Within r2SCAN, an In atom (bonded to 6 O; 3.96 Å from the defect) at an O vacancy holding one H (charge +1; as H on metal; the missing O was bonded to 3 Ga; nearest metals Ga at 1.9 Å, Ga at 2.3 Å, Ga at 2.7 Å, Ga at 2.9 Å and Ga at 2.9 Å) in amorphous oxide of In and Ga in the atomic ratio 1:2 (remark: not checked against measurements; a learned potential made the glass; without the cell's charged background, about 0.2 eV higher per unit of positive charge; with the core hole its sign may differ) is found to have an initial-state ΔBE(In 1s) vs. the In mean in the defect-free film of -0.57 eV and an initial-state chemical shift of the In 1s XPS binding energy from the same atom's defect-free value of -0.04 eV.